Task: estimate the r2SCAN result for rhombohedral Mn₂AlC [R3m, No. 160].
Answer: permittivity at 633 nm (ε1) 9.9 and permittivity at 633 nm (ε2) 26